{"compound": "Zn2La2O5", "space_group": "Pnma, no. 62", "system": "La_{i}, Δμ at the growth limit of lowest defect ΔHf", "method": "r2SCAN with HSE06 band edges", "remark": "further charges may be stable", "formation energy with Fermi level in mid gap [eV]": 4.31}
{"compound": "rhombohedral Al4C3", "space_group": "R-3m", "system": "Ni on Al's site, site 6c at 0 0 0.29, in the growth that favours it most", "method": "r2SCAN with HSE06 band edges", "formation energy with Fermi level in mid gap [eV]": 3.10}
{"compound": "Mo4Na3K5O16", "space_group": "P1, no. 1", "system": "Nd_{Na}, lattice site 1a (0.72 0.38 0.59), growth environment most favourable for its incorporation", "method": "r2SCAN with HSE06 band edges", "remark": "further charges may be stable", "formation energy with Fermi level in mid gap [eV]": -0.97}
{"compound": "DyPSe3S", "space_group": "P-1, no. 2", "system": "Mg_{Dy}, Δμ at the growth limit of lowest defect ΔHf", "method": "r2SCAN+rVV10 with HSE06 band edges", "remark": "further charges may be stable", "formation energy with Fermi level in mid gap [eV]": 0.89}
{"compound": "ZnTiB2O6", "space_group": "P21/c, no. 14", "system": "F_{O}, at (0.06, 0.67, 0.9), Wyckoff 4e, for the growth condition that minimizes the defect's E_f", "method": "r2SCAN with HSE06 band edges", "remark": "further charges may be stable", "formation energy with Fermi level in mid gap [eV]": -0.64}
{"compound": "AgCu2PS4", "space_group": "Pmn21", "system": "Nd on the Ag site, under the most favorable growth conditions for the defect", "method": "r2SCAN with HSE06 band edges", "remark": "further charges may be stable", "formation energy with Fermi level in mid gap [eV]": 3.04}
{"compound": "Cd5TeS4", "space_group": "I-4m2", "system": "Te on S's site, site 4f at 0 0.5 0.64, in the growth that favours it most", "method": "r2SCAN+rVV10 with HSE06 band edges", "formation energy with Fermi level in mid gap [eV]": 0.11}
{"compound": "C12H6Li2O4", "space_group": "P21/c", "system": "N on O's site, site 4e at 0.08 0.04 0.69, in equilibrium with the phases into which the crystal would decompose", "method": "r2SCAN+rVV10 with HSE06 band edges", "formation energy with Fermi level in mid gap [eV]": 2.72}
{"compound": "AgInMg2Te4", "space_group": "I-42m", "system": "Sm on the Ag site, under the most favorable growth conditions for the defect", "method": "r2SCAN+rVV10 with HSE06 band edges", "remark": "further charges may be stable", "formation energy with Fermi level in mid gap [eV]": 2.12}
{"compound": "sulvanite-type Cu3Te4V", "system": "Sm on the Cu site, at the chemical potential limit most favorable to the defect", "method": "r2SCAN+rVV10 with HSE06 band edges", "formation energy with Fermi level in mid gap [eV]": 2.52}
{"compound": "SnMg2SiP4", "space_group": "I-4, no. 82", "system": "Si_{Sn}, Δμ at the growth limit of lowest defect ΔHf", "method": "r2SCAN with HSE06 band edges", "formation energy with Fermi level in mid gap [eV]": 0.19}
{"compound": "Ga4CaBaO8", "space_group": "Imm2, no. 44", "system": "Ho_{Ca}, Δμ at the growth limit of lowest defect ΔHf", "method": "r2SCAN with HSE06 band edges", "formation energy with Fermi level in mid gap [eV]": -0.84}
{"compound": "pyrite-type platinum diarsenide", "system": "Sn_{As}, Δμ at the growth limit of lowest defect ΔHf", "method": "r2SCAN with HSE06 band edges", "formation energy with Fermi level in mid gap [eV]": 0.72}
{"compound": "ZnMgS2", "space_group": "Pmc21, no. 26", "system": "Zn_{Mg}, Δμ at the growth limit of lowest defect ΔHf", "method": "r2SCAN with HSE06 band edges", "formation energy with Fermi level in mid gap [eV]": -0.01}
{"compound": "Al2Ga3P3S3", "space_group": "Pmm2, no. 25", "system": "H_{i}, Δμ at the growth limit of lowest defect ΔHf", "method": "r2SCAN with HSE06 band edges", "formation energy with Fermi level in mid gap [eV]": 1.04}
{"compound": "rhombohedral bismuth telluride", "system": "Te_{Bi}, Δμ at the growth limit of lowest defect ΔHf", "method": "r2SCAN+rVV10 with HSE06 band edges", "formation energy with Fermi level in mid gap [eV]": 0.57}
{"compound": "CsHoCdTe3", "space_group": "Cmcm", "system": "Mg on Ho's site, in the growth that favours it most", "method": "r2SCAN+rVV10 with HSE06 band edges", "remark": "further charges may be stable", "formation energy with Fermi level in mid gap [eV]": -0.04}
{"compound": "1:2 ordered perovskite barium magnesium tantalate", "system": "Ti_{Ta}, Δμ at the growth limit of lowest defect ΔHf", "method": "r2SCAN with HSE06 band edges", "formation energy with Fermi level in mid gap [eV]": -0.51}
{"compound": "Ag4Rb2S3", "space_group": "C2/m, no. 12", "system": "V_{S}, Wyckoff position 4i (0.03, 0, 0.77), at the chemical potential limit that most favours the defect", "method": "r2SCAN with HSE06 band edges", "remark": "further charges may be stable", "formation energy with Fermi level in mid gap [eV]": 1.57}
{"compound": "21R-silicon carbide", "system": "P_{Si}, lattice site 3a (0 0 0.62), growth environment most favourable for its incorporation", "method": "r2SCAN with HSE06 band edges", "formation energy with Fermi level in mid gap [eV]": -0.01}
{"compound": "SrTeO4 (strontium tellurate)", "space_group": "Pbcn, no. 60", "system": "Cl_{O}, Wyckoff position 8d at (0.21, 0.33, 0.13), chemical potential limit that minimizes the defect formation energy", "method": "r2SCAN with HSE06 band edges", "remark": "further charges may be stable", "formation energy with Fermi level in mid gap [eV]": 1.12}
{"compound": "AuAgO2", "space_group": "P21/c, no. 14", "system": "O_{i}, Δμ from equilibrium with the host's decomposition products", "method": "r2SCAN with HSE06 band edges", "remark": "further charges may be stable", "formation energy with Fermi level in mid gap [eV]": 1.79}
{"compound": "AlTlGeS3", "space_group": "P21/m, no. 11", "system": "V_{Tl}, Δμ at the growth limit of lowest defect ΔHf", "method": "r2SCAN with HSE06 band edges", "formation energy with Fermi level in mid gap [eV]": -0.64}
{"compound": "Nb3HfO6", "space_group": "R-3, no. 148", "system": "N_{O}, Wyckoff position 18f (0.02, 0.2, 0.67), at the chemical potential limit most favorable to the defect", "method": "r2SCAN with HSE06 band edges", "remark": "further charges may be stable", "formation energy with Fermi level in mid gap [eV]": 1.05}